monoclinic ordered Ga0.75Al0.25N (space group Cm, no. 8), -1.2% axial strain in the [001] direction | GFN1-xTB (tight binding) | energy relative to the unstrained cell 0.831 meV/atom | uniaxial stress, positive in tension -1.726 GPa
trigonal Cd3Se2Te (space group P-3m1, no. 164) | PBE+D3(BJ) | elastic constant C33 92.71 GPa | elastic constant C44 35.28 GPa
tetragonal Pb2SnSe2Te (space group I4mm, no. 107), ε = -2.25% along [100], all other strain components zero | PET-MAD-S 1.6 (machine-learned potential) | energy relative to the unstrained cell 6.259 meV/atom | uniaxial stress, positive in tension -1.464 GPa
Li2TaNbO6 (space group R3), +2% biaxial strain in the (0001) plane, other dimensions held | PBEsol | mean distance to the nearest neighbour 1.951 Å | shortest distance from Ta to its first shell of neighbours 1.913 Å | longest distance from Ta to its first shell of neighbours 2.095 Å
Pb2GeSn (space group P-4m2) | r2SCAN | energy of formation 0.2 eV per atom
trigonal HfCrCN (space group P3m1, no. 156) | MACE-MPA-0 (machine-learned potential) | elastic constant C44 61.35 GPa | Poisson's ratio (Hill average) 0.306 | longitudinal speed of sound in a polycrystal 5.722 km/s | transverse speed of sound in a polycrystal 3.024 km/s | elastic Debye temperature 464.5 K
orthorhombic ordered W0.5Mo0.5 (space group Cmme, no. 67), (001) in-plane biaxial strain of +1.5% | PBEsol | lattice constant a 3.185 Å | lattice constant b 4.510 Å | lattice constant c 8.767 Å | density 14.76 g/cm³ | mean distance to the nearest neighbour 2.703 Å | shortest distance from W to its first shell of neighbours 2.709 Å
tetragonal Gd2Au2Pb (space group P4/mbm, no. 127) | PBE+U | volume 25 Å³ per atom
monoclinic SnGe3Se3Te (space group Pm, no. 6), ε = +1.5% along [010], all other strain components zero | HSE06@PBE | computed band gap 1.0 eV
D03 Fe3Ga (space group Fm-3m, no. 225), ferromagnetic | PBEsol | net moment 1.5 μB per atom
tetragonal perovskite CsAgF3, (001) in-plane biaxial strain of +4.5% | PBE (remark: doubtful) | strain normal to the (001) plane -1.989 %
triclinic Mg3ZnSi4N8 (space group P1, no. 1) | GLLB-SC | computed smallest direct gap 6.337 eV
monoclinic Co3Ni5Si3Ge (space group Pm, no. 6) | PBEsol | shortest distance from Ge to its first shell of neighbours 2.334 Å | longest distance from Ge to its first shell of neighbours 2.643 Å
rhombohedral Ag3PO3 (space group R3c, no. 161), in the unit cell of Ag3AsO3 | PBE+D3 | computed smallest direct gap 1.154 eV
CdI2 (cadmium iodide), nanosheet | vdW-DF-C09 (remark: without LO-TO splitting) | top optical phonon 185 cm⁻¹
monoclinic ordered In0.75Ga0.25N (space group Pm, no. 6), +2% axial strain in the [010] direction | MACE-MPA-0 (machine-learned potential) | volume 15 Å³ per atom
orthorhombic Mg3CdN2I2 (space group Cmm2, no. 35), ε = +2.4% along [010], all other strain components zero | PET-OMat-S (machine-learned potential) | energy relative to the unstrained cell 4.592 meV/atom | uniaxial stress, positive in tension 2.628 GPa
orthorhombic SnGe2SiO8 (space group Imm2, no. 44) | mBJ | mean electron mass 0.32 electron masses
Zn2SeTe (space group P3m1) | PBEsol | hole mass (harmonic mean over directions) 0.241 m_e | shear modulus (Hill average) 22.83 GPa | Young's modulus (Hill average) 61.10 GPa | elastic constant C11 95.24 GPa | elastic constant C12 50.14 GPa
cubic Rb2NaSbCl6 (space group Fm-3m, no. 225), in the unit cell of Rb2CuSbCl6 | PBEsol | hole mass (harmonic mean over directions) 1.811 m_e
CrB-type calcium monosilicide, under 2 GPa | PBEsol | longest distance from Si to its first shell of neighbours 2.413 Å | change in volume -3.256 %
cubic TaTe2 (tantalum ditelluride) (space group Pa-3, no. 205) | LDA (remark: doubtful: it includes the strain energy of another functional's geometry) | energy of formation 0.1 eV per atom
ZrSi3C4 (space group P3m1) | r2SCAN | energy of formation -0.2 eV per atom
trigonal ordered Sc0.5In0.5N (space group P3m1, no. 156) | LDA | static permittivity 13